DFT results

ordered Cd0.25Mg0.5Hg0.25S0.75Se0.25 in Amm2, orthorhombic / DFT (PBEsol) / electron effective mass: 0.16 electron masses
Hg3BeS4 in P-43m, cubic / revTPSS / electron effective mass: 0.09 electron masses
VTaMgO6 in Cm, monoclinic / r2SCAN meta-GGA (remark: doubtful) / electron effective mass: 2.48 electron masses
W3S4Te2 in Cm, monoclinic / HLE16 (remark: doubtful) / electron effective mass: 0.80 electron masses
Tl6AsPO8 in P3, trigonal / TASK (remark: doubtful) / electron effective mass: 0.51 electron masses
ordered In0.2Al0.8As0.8Sb0.2 in R3m, rhombohedral / DFT-LDA / electron effective mass: 0.07 electron masses
Ag2BaSiS2Te2 in C2, monoclinic / HSE12s / electron effective mass: 0.45 electron masses
ordered LiAlSe0.5S1.5 in C2, monoclinic / DFT (PBEsol) / electron effective mass: 0.42 electron masses
ScLiI4 in C2/m, monoclinic, two-dimensional (2D) nanosheet, layer number N = 1 / HSE06+D3 (remark: doubtful) / electron effective mass: 0.74 electron masses
ZrTeS4 in C2/m, monoclinic, two-dimensional (2D) nanosheet, 2 ML / MS-B86bl (remark: doubtful) / electron effective mass: 0.48 electron masses
BeCd4SeS4 in P1 / mTASK / electron effective mass: 0.23 electron masses
ordered Al0.625In0.25Ga0.125Sb0.5As0.5 in P1, triclinic / PBEsol+D3(BJ) (remark: doubtful: the gap is so narrow that the bands may be inverted) / electron effective mass: 0.30 electron masses
In4Se3S in P2/m, sheet, 2 layers / rVV10 / electron effective mass: 0.16 electron masses
Cu2MgZnP4O14 in C2 / r2SCAN meta-GGA / electron effective mass: 1.74 electron masses
LiRbCsSb in P2_1/m, monoclinic / DFT (PBEsol) / electron effective mass: 0.17 electron masses
ordered WSe1.75S0.25 in Cm, monoclinic / r²SCAN+D3(BJ) (remark: doubtful) / electron effective mass: 0.50 electron masses
GaAl2In3Sb6 in P31m, trigonal / r2SCAN meta-GGA / electron effective mass: 0.06 electron masses
InAlScYN4 in P2/m, monoclinic / r²SCAN+rVV10 (remark: doubtful) / electron effective mass: 0.50 electron masses
GaAuS2 in Cc, monoclinic / r2SCAN meta-GGA / electron effective mass: 0.39 electron masses
RaFAt in P4/nmm, tetragonal / HISS / electron effective mass: 0.22 electron masses
Lu2O2Se in P6_3/mmc, hexagonal / vdW-DF-cx (remark: doubtful) / electron effective mass: 0.61 electron masses
MoSSe in Pnnm, orthorhombic, two-dimensional (2D) nanosheet, 3 ML / DFT-LDA (remark: doubtful) / electron effective mass: 0.63 electron masses
GeBi2S4 in R-3m, rhombohedral / DFT-LDA / electron effective mass: 0.21 electron masses
SbNS in P2_1/c, monoclinic / rev-vdW-DF2 (remark: doubtful) / electron effective mass: 0.63 electron masses
ZrAg3NaSeS3 in R3m, rhombohedral / DFT (PBEsol) / electron effective mass: 0.29 electron masses
ScSiSe3 in R-3, rhombohedral / DFT-LDA / electron effective mass: 0.97 electron masses
IrSbTe in Pca2_1, orthorhombic / DFT (PBEsol) / electron effective mass: 0.61 electron masses
PbCdOCl2 in P21/c / DFT (PBEsol) / electron effective mass: 0.74 electron masses
TaNaN2 in I-42d, tetragonal / HSE12s / electron effective mass: 0.70 electron masses
GaAlSb2 in Cm / DFT-LDA / electron effective mass: 0.04 electron masses
SnPS3 in R-3, rhombohedral / DFT-LDA (remark: doubtful) / electron effective mass: 0.38 electron masses
Sn2PtSe6 in P-31m / rVV10 / electron effective mass: 0.10 electron masses